Computed values

A neutral H interstitial in Pd4AuAl (C2/m) (36-atom cell, from the pure elements) was studied in DFT (LDA) (remark: doubtful: it includes the strain energy of another functional's geometry), where its energy of formation equals -0.41 eV.